crystal & symmetry & method & remark & formation energy [eV per atom] \\
\hline
PoBiBr & P3m1 & rVV10 & - & -0.57 \\
MnRu2Sn & Fm-3m & DFT (r2SCAN) & not the ground state & -0.20 \\